Q: What does PBE0-D3(BJ) give for gaseous TiCp(OH)3?
A: The shortest centre–ligand Ti–C bond length is 2.378 Å, the longest Ti–C distance from central atom to ligand is 2.384 Å, the shortest centre–ligand Ti–O bond length is 1.812 Å, the longest Ti–O distance from central atom to ligand is 1.840 Å, the intrinsic atomic orbital (IAO) charge of the central Ti atom is 1.49 e and the atoms-in-molecules (AIM) charge of the central Ti atom is 2.21 e.